Computed values

1. reaction Ru(cymene)* → Ru(cyclo[C(C(CH3)2)CHCHC(CH3)CHCH])* + H* on Ru(10-11), cymene: p-cymene: harmonic transition-state theory on r²SCAN+rVV10//rev-vdW-DF2 (remark: the same calculation in rev-vdW-DF2 missed its lab check on barriers) log10 k_fwd (s⁻¹) at 200 °C 6.0, log10 k_fwd (s⁻¹) at 300 °C 7.2, log10 k_fwd (s⁻¹) at 400 °C 8.0, log10(k_rev/s⁻¹) at 300 °C, per site at unit coverages -1.5
2. *CH₃CCHCCH → *CH₂CCHCCH + *H on the Al/Ir-terminated IrAl(110) facet: harmonic transition-state theory on optB88-vdW//rev-vdW-DF2 (remark: the same calculation in rev-vdW-DF2 missed its lab check on barriers) log10 k_fwd (s⁻¹) at 200 °C 3.0, log10 k_fwd (s⁻¹) at 300 °C 4.5, log10 k_fwd (s⁻¹) at 400 °C 5.6, log10(k_rev/s⁻¹) at 300 °C, per site at unit coverages 5.1
3. the reaction HCO* → CH* + O* on Si-terminated C54-TiSi2(111): harmonic transition-state theory on optB88-vdW//rev-vdW-DF2 (remark: the same calculation in rev-vdW-DF2 missed its lab check on barriers; the surface itself rearranges; no saddle, as the path falls straight to the products) log10 k_fwd (s⁻¹) at 200 °C 8.5, log10 k_fwd (s⁻¹) at 300 °C 9.2, log10 k_fwd (s⁻¹) at 400 °C 9.8, log10(k_rev/s⁻¹) at 300 °C, per site at unit coverages -2.9
4. formation of 2 CCC* from open-chain C6* on NbSi₂(10-12) with Si termination, chain-C6: a chain of bare carbon atoms: harmonic transition-state theory on r²SCAN+rVV10//rev-vdW-DF2 (remark: the same calculation in rev-vdW-DF2 missed its lab check on barriers; the surface itself rearranges) log10 k_fwd (s⁻¹) at 200 °C -2.4, log10 k_fwd (s⁻¹) at 300 °C 0.6, log10 k_fwd (s⁻¹) at 400 °C 2.7, log10(k_rev/s⁻¹) at 300 °C, per site at unit coverages -6.2
5. reaction Mo(N(CH3)2)* + O* → Mo(CH3NCH2)* + OH* on Mo(110): harmonic transition-state theory on r²SCAN+rVV10//rev-vdW-DF2 (remark: the same calculation in rev-vdW-DF2 missed its lab check on barriers) 200 °C forward rate constant per site at unit coverages, log10(k/s⁻¹) -1.9, 300 °C forward rate constant per site at unit coverages, log10(k/s⁻¹) 0.6, 400 °C forward rate constant per site at unit coverages, log10(k/s⁻¹) 2.4, log10(k_rev/s⁻¹) at 300 °C, per site at unit coverages 3.3
6. elementary step (CH₃)₃CN* + O* → CH₃C(CH₂)(CH₃)N* + OH* on W(110): harmonic transition-state theory on r²SCAN+rVV10//rev-vdW-DF2 (remark: the same calculation in rev-vdW-DF2 missed its lab check on barriers) 200 °C forward rate constant per site at unit coverages, log10(k/s⁻¹) -4.2, 300 °C forward rate constant per site at unit coverages, log10(k/s⁻¹) -1.4, 400 °C forward rate constant per site at unit coverages, log10(k/s⁻¹) 0.6, log10(k_rev/s⁻¹) at 300 °C, per site at unit coverages 7.0
7. elementary step COOH* + * → CO₂* + H* on Pt(111): harmonic transition-state theory on r²SCAN+rVV10//rev-vdW-DF2 (remark: the same calculation in rev-vdW-DF2 missed its lab check on barriers) log10 k_fwd (s⁻¹) at 200 °C 5.9, log10 k_fwd (s⁻¹) at 300 °C 7.3, log10 k_fwd (s⁻¹) at 400 °C 8.3, log10(k_rev/s⁻¹) at 300 °C, per site at unit coverages 4.5
8. the reaction Rh(C2H4)(Cp)* → Rh(C2H4)* + (Cp)* on Rh(211): harmonic transition-state theory on r²SCAN+rVV10//rev-vdW-DF2 (remark: the same calculation in rev-vdW-DF2 missed its lab check on barriers; no saddle, as the path falls straight to the products; the slab's lower magnetic state isn't used) log10 k_fwd (s⁻¹) at 200 °C 12.5, log10 k_fwd (s⁻¹) at 300 °C 12.5, log10 k_fwd (s⁻¹) at 400 °C 12.6, log10(k_rev/s⁻¹) at 300 °C, per site at unit coverages 6.2
9. cyclo[C(CH₂CH₃)(SiI)CHCHCHCH](ads) → cyclo[C(CH₂CH₃)(Si)CHCHCHCH](ads) + I(ads) on the mixed Ru/Si-terminated (110) surface of CsCl-structured RuSi: harmonic transition-state theory on rev-vdW-DF2 (remark: this method missed its lab check on barriers; close to its periodic image, so may depend on the cell's size; DFT didn't follow the whole path) log10 k_fwd (s⁻¹) at 200 °C 10.6, log10 k_fwd (s⁻¹) at 300 °C 10.9, log10 k_fwd (s⁻¹) at 400 °C 11.1, log10(k_rev/s⁻¹) at 300 °C, per site at unit coverages 9.4
10. surface reaction cyclo[CH(O)CHCHCHCHCH](ads) → cyclo[CCHCH(O)CHCHCH](ads) + H(ads) on Ir(111): harmonic transition-state theory on r²SCAN+rVV10//rev-vdW-DF2 (remark: the same calculation in rev-vdW-DF2 missed its lab check on barriers) log10 k_fwd (s⁻¹) at 200 °C 4.3, log10 k_fwd (s⁻¹) at 300 °C 5.9, log10 k_fwd (s⁻¹) at 400 °C 7.1, log10(k_rev/s⁻¹) at 300 °C, per site at unit coverages 8.7
11. the reaction NO* → N* + O* on Si-terminated hexagonal MoSi2(10-11): harmonic transition-state theory on r²SCAN+rVV10//rev-vdW-DF2 (remark: the same calculation in rev-vdW-DF2 missed its lab check on barriers) log10 k_fwd (s⁻¹) at 200 °C 11.6, log10 k_fwd (s⁻¹) at 300 °C 11.9, log10 k_fwd (s⁻¹) at 400 °C 12.1, log10(k_rev/s⁻¹) at 300 °C, per site at unit coverages -9.4
12. *SiFI₂ → *SiFI + *I on Mo₃Si(110) (Si-terminated): harmonic transition-state theory on rev-vdW-DF2 (remark: this method missed its lab check on barriers) log10 k_fwd (s⁻¹) at 200 °C 10.4, log10 k_fwd (s⁻¹) at 300 °C 10.8, log10 k_fwd (s⁻¹) at 400 °C 11.1, log10(k_rev/s⁻¹) at 300 °C, per site at unit coverages 11.8